Relaxed structures from a DFT study of interstitial Li at the In core of the perfect 60° dislocation in InP (F-43m)

They can include metastable forms and reference structures, such as a clean host or a free molecule. Learned potentials proposed many of the starting structures, and made any amorphous part.

The defect in the dipole's cell (In288LiP288, charge +1), relaxed in r2SCAN:
577
Lattice="19.6787 -20.5315 -0.9592 23.5939 20.5315 0.4259 0 0 16.707" pbc="T T T"
P 23.93 -3.851 -0.062
In 19.051 -2.976 -0.067
In 26.338 -2.993 -0.058
P 16.711 -3.881 0.04
P 21.712 -7.257 0.125
P 29.091 -7.192 0.138
In 24.116 -6.411 0.091
P 31.568 -3.572 0.093
P 21.516 -17.533 0.212
In 23.978 -16.656 0.204
P 24.138 -14.09 0.224
In 26.586 -13.259 0.229
P 26.644 -10.671 0.192
In 21.779 -9.817 0.201
In 29.078 -9.809 0.216
In 16.909 -6.418 0.208
In 31.515 -6.234 0.191
P 11.418 -0.629 0.24
In 16.818 -16.672 0.268
P 16.951 -14.123 0.339
In 19.349 -13.238 0.263
P 19.38 -10.684 0.262
In 14.627 -9.843 0.4
P 14.553 -7.316 0.411
In 34.178 -2.896 0.398
P 12.247 -10.707 0.538
In 12.062 -3.081 0.457
In 9.828 -6.614 0.644
P 42.129 -0.468 0.584
In 37.48 0.464 0.583
P 34.95 -0.372 0.703
P 7.412 -7.328 0.769
P 9.803 -4.127 0.804
P 38.005 2.966 0.775
In 5.361 -2.933 0.933
In 33.443 4.087 0.939
In 35.861 7.312 0.891
P 33.441 6.587 1.002
P 6.038 -0.447 1.143
In 1.32 0.469 1.109
P 31.081 3.217 1.064
In 31.017 10.69 1.108
In 8.574 0.385 1.165
P 9.213 2.899 1.194
In 28.657 7.358 1.175
P 28.62 9.88 1.209
In 11.795 3.604 1.277
P 11.773 6.253 1.254
P 26.312 6.422 1.303
In 14.187 7.204 1.319
P 14.208 9.824 1.256
P 21.489 9.805 1.339
In 16.643 10.665 1.325
In 23.886 10.686 1.307
P 23.955 13.244 1.345
P 16.729 13.258 1.325
In 26.349 14.149 1.299
P 16.855 2.953 1.441
In 26.441 3.879 1.354
P 19.114 6.387 1.38
In 21.519 7.243 1.368
In 19.189 14.046 1.354
P 19.454 16.61 1.378
P 26.548 16.698 1.394
In 21.904 17.537 1.427
P 14.92 -0.557 1.465
P 24.105 2.957 1.465
In 19.26 3.821 1.469
In 17.26 0.402 1.629
P 22.157 -0.466 1.72
P 29.289 -0.433 1.705
In 24.517 0.425 1.707
P 20.281 -3.851 2.042
In 22.66 -2.991 2.001
In 31.347 0.889 1.984
P 27.674 -3.809 2.069
In 15.501 -3.005 2.11
In 30.108 -2.901 2.113
P 25.373 -7.247 2.192
In 20.488 -6.401 2.207
In 27.794 -6.388 2.208
In 20.361 -16.658 2.306
P 20.523 -14.101 2.347
In 22.942 -13.232 2.313
P 22.991 -10.667 2.29
P 30.281 -10.723 2.317
In 25.413 -9.821 2.273
P 18.11 -7.276 2.297
P 32.737 -7.155 2.305
P 17.932 -17.57 2.351
In 15.809 -13.229 2.438
In 18.192 -9.821 2.355
P 15.809 -10.694 2.476
In 13.364 -6.476 2.513
In 35.213 -6.401 2.455
P 13.221 -3.957 2.524
P 35.422 -3.783 2.513
In 11.052 -9.904 2.643
In 38.08 -3.135 2.559
P 11.017 -7.399 2.715
Li 36.014 -1.248 2.745
P 38.522 -0.534 2.696
In 41.025 0.435 2.679
In 6.288 -6.44 2.876
In 8.776 -3.176 2.921
In 33.928 0.773 2.855
In 36.95 3.933 2.872
P 6.374 -3.907 3.003
P 34.547 3.209 3.02
P 37.014 6.454 2.965
In 32.258 7.386 3.109
P 2.443 -0.429 3.193
In 4.918 0.464 3.226
In 29.905 4.065 3.177
P 32.22 9.894 3.181
P 9.523 -0.733 3.285
P 5.479 2.994 3.251
In 7.991 3.797 3.278
P 8.105 6.383 3.281
P 29.867 6.568 3.253
In 10.571 7.184 3.33
In 13.008 10.741 3.33
In 27.446 10.727 3.31
In 13.555 0.255 3.428
P 13.136 2.839 3.387
P 27.643 3.011 3.449
P 15.45 6.368 3.423
In 25.113 7.279 3.396
P 17.862 9.808 3.418
P 25.07 9.828 3.389
In 20.286 10.65 3.431
P 27.483 13.263 3.375
In 22.789 14.102 3.443
In 15.552 3.778 3.498
In 22.892 3.837 3.542
P 22.736 6.392 3.459
In 17.872 7.228 3.459
P 20.371 13.218 3.453
P 23.02 16.661 3.52
In 25.443 17.587 3.496
P 20.514 2.965 3.576
P 18.54 -0.459 3.76
P 25.751 -0.475 3.832
In 20.91 0.422 3.773
In 28.06 0.501 3.765
P 23.931 -3.85 4.115
In 19.051 -2.975 4.11
In 26.338 -2.992 4.122
P 16.711 -3.881 4.217
P 21.712 -7.257 4.301
P 29.087 -7.195 4.314
In 24.116 -6.41 4.269
P 31.556 -3.582 4.272
P 21.515 -17.533 4.389
In 23.977 -16.657 4.381
P 24.138 -14.09 4.401
In 26.585 -13.26 4.406
In 19.35 -13.237 4.441
P 19.38 -10.683 4.439
P 26.642 -10.672 4.368
In 21.78 -9.816 4.378
In 29.077 -9.811 4.393
In 16.909 -6.417 4.385
In 31.511 -6.244 4.373
P 11.418 -0.629 4.417
In 16.822 -16.67 4.452
P 16.952 -14.121 4.516
In 14.627 -9.842 4.577
P 14.553 -7.315 4.588
In 12.062 -3.081 4.634
In 34.145 -2.937 4.62
P 12.248 -10.706 4.715
In 9.828 -6.614 4.821
P 42.127 -0.469 4.764
In 37.497 0.471 4.834
P 7.412 -7.328 4.946
P 34.971 -0.41 4.851
P 38.006 2.975 4.948
P 9.803 -4.127 4.981
In 5.361 -2.933 5.11
In 33.44 4.098 5.137
In 35.862 7.313 5.07
P 31.088 3.2 5.249
P 33.441 6.595 5.186
P 6.038 -0.447 5.319
In 8.573 0.385 5.342
In 1.319 0.468 5.282
In 31.018 10.689 5.287
P 9.213 2.899 5.371
P 11.773 6.253 5.431
In 28.658 7.358 5.357
P 14.208 9.824 5.433
P 28.62 9.88 5.387
In 11.795 3.604 5.453
In 26.442 3.879 5.533
P 26.312 6.422 5.481
In 14.187 7.204 5.495
In 21.519 7.243 5.545
P 21.489 9.805 5.52
In 16.643 10.664 5.501
In 23.886 10.686 5.485
P 23.955 13.244 5.525
P 16.729 13.257 5.509
In 26.349 14.149 5.476
P 14.919 -0.558 5.641
P 16.854 2.953 5.617
P 24.105 2.957 5.643
In 19.26 3.821 5.646
P 19.114 6.387 5.557
In 19.188 14.048 5.557
P 26.548 16.698 5.574
In 21.901 17.536 5.628
P 19.451 16.611 5.66
In 17.259 0.402 5.806
P 22.158 -0.466 5.897
P 29.319 -0.421 5.886
In 24.519 0.425 5.887
P 20.281 -3.851 6.218
P 27.676 -3.807 6.246
In 22.661 -2.991 6.178
In 31.413 0.866 6.162
In 15.501 -3.005 6.287
In 30.11 -2.896 6.306
P 25.374 -7.245 6.368
In 20.488 -6.401 6.384
In 27.795 -6.386 6.387
P 17.938 -17.57 6.53
In 20.361 -16.657 6.484
P 20.525 -14.1 6.524
In 22.943 -13.232 6.49
P 22.992 -10.666 6.467
P 30.277 -10.727 6.495
In 18.192 -9.821 6.532
In 25.414 -9.82 6.45
P 18.111 -7.276 6.474
P 32.729 -7.167 6.484
In 15.81 -13.23 6.617
In 35.198 -6.4 6.636
P 15.81 -10.694 6.653
In 13.364 -6.476 6.69
P 13.221 -3.957 6.7
P 35.385 -3.813 6.69
In 11.053 -9.905 6.82
In 37.902 -2.999 6.751
P 11.018 -7.399 6.891
P 38.564 -0.496 6.89
In 41.022 0.436 6.865
In 34.019 0.698 7.024
In 6.288 -6.44 7.053
In 8.776 -3.176 7.097
In 36.953 3.93 7.059
P 37.016 6.452 7.142
P 6.374 -3.907 7.181
P 34.561 3.17 7.185
In 32.256 7.387 7.293
P 2.441 -0.428 7.367
In 4.916 0.464 7.402
P 5.478 2.993 7.427
In 29.91 4.054 7.354
P 29.869 6.56 7.43
P 32.22 9.895 7.361
P 9.523 -0.734 7.461
In 7.99 3.796 7.454
P 8.104 6.381 7.458
In 10.569 7.182 7.507
In 13.003 10.735 7.509
In 27.446 10.727 7.488
In 13.555 0.255 7.605
P 13.136 2.839 7.564
P 27.644 3.011 7.626
P 15.45 6.367 7.6
P 22.735 6.391 7.636
In 17.872 7.229 7.636
In 25.112 7.279 7.573
P 17.861 9.808 7.595
P 25.07 9.828 7.567
In 20.286 10.647 7.613
P 20.374 13.212 7.643
P 27.483 13.263 7.553
In 22.788 14.103 7.623
In 15.551 3.778 7.674
In 22.892 3.837 7.719
P 23.026 16.66 7.711
In 25.445 17.588 7.677
P 20.513 2.965 7.753
P 18.539 -0.46 7.937
In 20.91 0.422 7.95
In 28.074 0.502 7.939
P 25.76 -0.473 8.007
P 23.932 -3.849 8.292
In 19.05 -2.976 8.287
In 26.34 -2.991 8.299
In 24.117 -6.41 8.445
P 16.711 -3.882 8.394
P 31.572 -3.571 8.449
P 26.643 -10.671 8.545
P 21.713 -7.257 8.478
P 29.089 -7.193 8.492
In 31.513 -6.232 8.549
P 21.517 -17.534 8.566
In 16.813 -16.676 8.628
In 23.977 -16.657 8.558
P 24.138 -14.09 8.578
In 26.585 -13.259 8.582
In 19.349 -13.239 8.618
P 19.38 -10.684 8.616
In 21.78 -9.816 8.554
In 29.077 -9.809 8.57
In 16.909 -6.418 8.562
P 11.418 -0.629 8.594
P 16.952 -14.125 8.694
In 14.626 -9.844 8.754
P 14.553 -7.317 8.765
In 12.062 -3.081 8.81
In 34.189 -2.896 8.773
P 12.247 -10.71 8.891
P 42.139 -0.47 8.941
In 9.829 -6.614 8.998
P 34.993 -0.417 9.047
In 37.466 0.441 8.981
P 7.413 -7.328 9.123
P 38.005 2.956 9.128
P 9.804 -4.128 9.157
In 35.861 7.309 9.247
In 5.362 -2.932 9.289
In 33.451 4.07 9.302
P 31.096 3.181 9.422
P 33.444 6.573 9.358
P 6.037 -0.446 9.495
In 8.573 0.385 9.518
In 1.321 0.467 9.462
P 9.212 2.899 9.547
In 28.658 7.356 9.531
In 31.017 10.69 9.465
In 11.794 3.603 9.63
P 11.773 6.252 9.608
P 14.208 9.823 9.611
P 28.621 9.878 9.563
In 26.442 3.878 9.709
P 19.113 6.387 9.733
P 26.312 6.422 9.657
In 14.187 7.203 9.673
In 21.518 7.242 9.723
P 21.49 9.803 9.699
In 16.643 10.665 9.678
In 23.886 10.687 9.662
P 23.956 13.243 9.704
P 16.725 13.253 9.683
In 19.173 14.084 9.723
In 26.349 14.15 9.654
P 14.919 -0.558 9.818
P 16.854 2.953 9.794
P 24.105 2.956 9.818
In 19.259 3.821 9.822
P 19.4 16.65 9.788
P 26.55 16.698 9.754
In 21.862 17.542 9.795
In 17.259 0.401 9.982
P 22.159 -0.466 10.072
P 29.319 -0.421 10.065
In 24.52 0.424 10.059
P 20.281 -3.851 10.395
P 27.678 -3.807 10.422
In 22.66 -2.991 10.355
In 31.413 0.861 10.39
P 25.374 -7.246 10.545
In 15.5 -3.006 10.464
In 30.113 -2.896 10.473
P 22.992 -10.667 10.644
In 25.413 -9.82 10.627
In 20.488 -6.401 10.56
In 27.795 -6.385 10.563
P 17.939 -17.571 10.705
In 20.36 -16.657 10.659
P 20.525 -14.101 10.7
In 22.943 -13.232 10.667
P 30.277 -10.726 10.671
In 18.192 -9.821 10.709
P 18.111 -7.276 10.65
P 32.729 -7.165 10.659
In 15.809 -13.231 10.792
P 15.809 -10.695 10.83
In 35.199 -6.394 10.808
In 13.364 -6.477 10.867
P 13.221 -3.958 10.877
P 35.389 -3.812 10.861
In 37.908 -2.999 10.922
In 11.052 -9.906 10.996
In 41.019 0.434 11.033
P 11.017 -7.401 11.068
P 38.565 -0.492 11.051
In 6.288 -6.439 11.229
In 34.041 0.685 11.184
In 36.953 3.925 11.229
In 8.778 -3.175 11.274
P 37.016 6.448 11.319
P 6.377 -3.906 11.356
P 34.561 3.162 11.366
P 2.444 -0.429 11.546
In 29.913 4.052 11.519
In 32.26 7.379 11.462
P 32.221 9.889 11.535
P 9.523 -0.733 11.638
In 4.917 0.464 11.58
P 5.478 2.993 11.604
In 7.99 3.796 11.631
P 8.104 6.381 11.635
P 29.87 6.558 11.604
P 13.136 2.839 11.741
In 10.569 7.182 11.684
In 25.112 7.278 11.748
P 25.071 9.827 11.743
In 13.003 10.738 11.684
In 27.446 10.727 11.663
P 27.485 13.263 11.728
In 13.555 0.255 11.782
P 27.645 3.011 11.801
P 15.45 6.367 11.777
P 22.736 6.389 11.812
In 17.872 7.229 11.813
P 17.861 9.808 11.772
In 20.282 10.659 11.784
P 20.365 13.227 11.806
In 22.782 14.108 11.797
In 25.432 17.589 11.849
P 20.512 2.964 11.929
In 15.551 3.779 11.851
In 22.891 3.835 11.894
P 23.009 16.665 11.874
P 18.539 -0.46 12.113
In 20.909 0.421 12.125
In 28.065 0.5 12.109
P 25.754 -0.475 12.183
P 23.932 -3.85 12.469
In 19.05 -2.976 12.463
In 26.339 -2.992 12.473
In 24.117 -6.41 12.622
P 16.71 -3.882 12.571
P 31.573 -3.571 12.623
P 21.517 -17.534 12.742
In 23.977 -16.657 12.734
P 26.643 -10.671 12.722
In 21.78 -9.817 12.731
In 29.077 -9.808 12.746
P 21.712 -7.257 12.655
P 29.09 -7.192 12.668
In 16.909 -6.418 12.739
In 31.514 -6.231 12.722
In 16.814 -16.676 12.8
P 24.138 -14.09 12.754
In 26.585 -13.259 12.759
In 19.349 -13.239 12.794
P 19.38 -10.684 12.793
P 11.418 -0.628 12.77
P 16.952 -14.125 12.87
In 14.626 -9.844 12.93
P 14.553 -7.317 12.942
In 34.192 -2.898 12.938
In 12.063 -3.081 12.988
P 12.247 -10.71 13.068
P 42.137 -0.469 13.115
In 37.476 0.44 13.141
In 9.829 -6.614 13.175
P 35.008 -0.422 13.224
P 7.413 -7.329 13.299
P 9.804 -4.127 13.335
P 38.007 2.956 13.302
In 35.862 7.308 13.422
In 5.362 -2.932 13.462
In 33.45 4.075 13.473
P 33.444 6.576 13.535
In 1.32 0.468 13.637
P 31.091 3.192 13.598
In 31.018 10.689 13.638
P 6.037 -0.446 13.673
In 8.572 0.385 13.696
P 9.213 2.899 13.724
In 28.657 7.358 13.703
P 28.621 9.879 13.738
In 11.795 3.604 13.807
P 11.773 6.252 13.784
P 26.312 6.422 13.833
In 14.187 7.204 13.849
P 14.208 9.823 13.786
In 23.886 10.687 13.836
In 26.349 14.15 13.828
In 26.44 3.879 13.881
P 19.114 6.387 13.91
In 21.519 7.242 13.896
P 21.49 9.803 13.867
In 16.643 10.667 13.855
P 23.956 13.243 13.873
P 16.725 13.255 13.858
In 19.172 14.085 13.895
P 26.55 16.698 13.921
P 14.919 -0.558 13.995
P 16.854 2.953 13.971
P 24.104 2.956 13.995
In 19.259 3.821 13.999
P 19.402 16.65 13.964
In 21.862 17.543 13.968
P 22.155 -0.467 14.249
P 29.31 -0.424 14.239
In 17.259 0.401 14.159
In 24.515 0.424 14.234
In 22.66 -2.992 14.531
In 31.399 0.865 14.538
P 20.28 -3.852 14.572
P 27.676 -3.807 14.599
In 15.501 -3.005 14.641
In 30.111 -2.897 14.642
P 25.374 -7.246 14.722
In 20.488 -6.402 14.737
In 27.795 -6.386 14.739
In 20.361 -16.657 14.835
In 22.943 -13.232 14.843
P 22.992 -10.667 14.821
P 30.277 -10.726 14.847
In 25.414 -9.821 14.803
P 18.11 -7.276 14.827
P 32.729 -7.164 14.834
P 17.938 -17.57 14.88
P 20.525 -14.1 14.877
In 18.192 -9.821 14.885
In 15.809 -13.23 14.967
P 15.809 -10.695 15.007
In 13.364 -6.476 15.044
In 35.198 -6.395 14.982
P 35.387 -3.809 15.039
P 13.221 -3.957 15.054
In 37.9 -2.998 15.088
In 11.052 -9.905 15.172
P 11.017 -7.399 15.245
P 38.564 -0.496 15.222
In 41.021 0.436 15.205
In 34.03 0.706 15.316
In 6.287 -6.44 15.405
In 36.954 3.928 15.398
P 6.373 -3.906 15.532
In 8.775 -3.175 15.45
P 34.56 3.172 15.544
P 37.016 6.45 15.496
In 32.257 7.385 15.635
P 2.441 -0.428 15.724
In 29.902 4.061 15.689
P 32.22 9.893 15.71
P 9.523 -0.733 15.815
In 4.916 0.464 15.757
P 5.478 2.994 15.781
In 7.99 3.796 15.808
P 8.104 6.382 15.812
P 29.867 6.565 15.779
In 27.446 10.727 15.839
P 13.136 2.839 15.917
In 10.569 7.183 15.86
In 25.112 7.278 15.925
P 17.861 9.808 15.948
P 25.07 9.827 15.919
In 13.003 10.738 15.859
P 27.483 13.263 15.904
In 13.555 0.255 15.958
P 27.64 3.012 15.977
In 15.551 3.779 16.028
P 15.45 6.368 15.953
P 22.736 6.391 15.988
In 17.872 7.229 15.99
In 20.286 10.647 15.955
P 20.375 13.212 15.968
In 22.789 14.103 15.97
P 23.027 16.66 16.036
In 25.446 17.588 16.02
P 20.513 2.965 16.106
In 22.892 3.837 16.071
P 18.539 -0.46 16.291
In 20.91 0.422 16.303
In 28.055 0.501 16.28
P 25.747 -0.477 16.359
